According to r²SCAN, cadmium hexacyanoruthenate(II) (space group P-31m, #162) has a Bader partial charge averaged over Cd sites of 1.39 e, a Bader partial charge averaged over Ru sites of 1.11 e, a Bader partial charge averaged over C sites of 0.88 e and a Bader partial charge averaged over N sites of -1.53 e. According to r²SCAN, Ag2 Si3 Y2 (space group Cmcm, #63) has a C44 of 64.0 GPa, a C55 of 77.0 GPa and a C66 of 56.4 GPa. According to r²SCAN, Fe1 N4 Sr1 Ta2 (space group Cmcm, #63) has a N(EF) including spin-orbit coupling of 0.13 per eV per atom. At the r²SCAN level, RbPO3 (space group P21/c) shows a bulk/shear modulus ratio of 2.02, a compressional wave velocity of 3.87 km s⁻¹, a shear sound velocity of 2.11 km s⁻¹, a mean sound speed of 2.36 km s⁻¹, a Debye temperature (ΘD) of 268 K and a κL,min of 0.66 W m-1 K-1. At the r²SCAN+rVV10 level, F1 H8 N2 O3 P1 (space group Pna21, #33) shows a number of electrons in occupied 2p states per O atom of 5.0, a VBM-referenced center of mass of the occupied O 2p partial DOS of -2.07 eV, a number of electrons in occupied 2p states per F atom of 5.6 and a VBM-referenced center of mass of the occupied F 2p partial DOS of -4.91 eV. At the r²SCAN level, Ge4 Na3 Pt4 (space group I-43m, #217) shows a mean Bader atomic volume of sodium of 9.9 Å^3, a mean Bader atomic volume of platinum of 27.4 Å^3 and a mean Bader atomic volume of germanium of 20.7 Å^3. According to r²SCAN+rVV10 shifted to the HSE06 gap, Ag1 Cs5 O2 Se1 (space group P4/mmm, #123) has an ordinary refractive index at 589 nm of 1.92 and a refractive index along the c axis at 589 nm of 2.00. According to r²SCAN, Mo1 Nb6 (space group C2/m, #12) has a C44 of 11.8 GPa, a C55 of 36.3 GPa, a C66 of 14.7 GPa, a C15 of -21.9 GPa, a C25 of 2.8 GPa and a C35 of 23.6 GPa. At the r²SCAN+U level, CuNiP2O7 (space group C2) shows a VB1–VB2 splitting in the spin channel of the VBM of 0.20 eV. At the r²SCAN level, Ca2IrPd3Sb4 (space group P-4m2) shows an EFG tensor eigenvalue Vzz for Ca of -0.44 ×10²¹ V/m², an electric field gradient asymmetry η at the calcium nucleus of 0.24, a modulus of the calcium nuclear quadrupole coupling e²Qq/h of 0.433 MHz and a highest zero-field quadrupole resonance frequency of the Ca nuclei of 0.092 MHz. According to r²SCAN, Bi2 Nb2 O12 Pb1 Sr1 Ti1 (space group I4mm, #107) has a nearest-neighbour Nb–O distance of 1.86 Å, a nearest-neighbour Ti–O distance of 1.94 Å, a nearest-neighbour Bi–O distance of 2.30 Å, a nearest-neighbour Sr–O distance of 2.73 Å and a nearest-neighbour Pb–O distance of 2.75 Å. At the r²SCAN level, Ge1 Rh5 Zn4 (space group P4/mmm, #123) shows a CIELAB lightness L* of 76, an a* value of 1, a b* of 1 and a metric chroma C*ab of 2. At the r²SCAN level, C2 Cr3 Ge1 (space group P63/mmc, #194) shows an intensity reflection coefficient at 450 nm of 41 %, an intensity reflection coefficient at 550 nm of 51 %, an intensity reflection coefficient at 633 nm of 53 % and an intensity reflection coefficient at 650 nm of 53 %. According to r²SCAN, Co16 La2 Ti1 (space group R3m, #160) has a magnetic moment on the titanium atom of -0.61 Bohr magnetons. According to r²SCAN, In1 S1 Sc2 (space group R3m, #160) has a mean Bader atomic volume of scandium of 12.6 Å^3, a mean Bader atomic volume of indium of 34.7 Å^3 and a mean Bader atomic volume of sulfur of 24.0 Å^3. According to r²SCAN, Ag1 Ba4 Sn1 (space group C2/c, #15) has a nearest-neighbour Ba–Ag distance of 3.35 Å and a nearest-neighbour Ba–Sn distance of 3.61 Å.